First-principles data

PET-MAD-S 1.6 (machine-learned potential) predicts that ordered Zr$_{0.5}$Ti$_{0.5}$Si$_{2}$ (No. 38) (+3% biaxial strain in the (001) plane, other dimensions held) has a total energy per atom referenced to zero strain of 27.10 meV atom⁻¹ and an average in-plane stress (σ$_{xx}$ + σ$_{yy}$)/2 (tensile > 0) of 8.651 GPa.
rigid-ion Morse (force field) predicts that GeSi2O6 (C2) (-1.6% biaxial strain in the (001) plane) has a total energy per atom referenced to zero strain of 1.700 meV atom⁻¹ and an average in-plane stress (σ$_{xx}$ + σ$_{yy}$)/2 (tensile > 0) of -1.264 GPa.
PET-OMat-S (machine-learned potential) predicts that HfNbN$_{2}$ (No. 123) (+1% uniaxial strain along [100]) has a total energy per atom referenced to zero strain of 0.904 meV atom⁻¹ and an applied uniaxial stress (σ > 0 for tension) of 2.463 GPa.
EAM (force field) predicts that Fe2PtNi5 (Pmmm) (-3% biaxial strain in the (001) plane) has a total energy per atom referenced to zero strain of 11.09 meV atom⁻¹ and an average in-plane stress (σ$_{xx}$ + σ$_{yy}$)/2 (tensile > 0) of -5.727 GPa.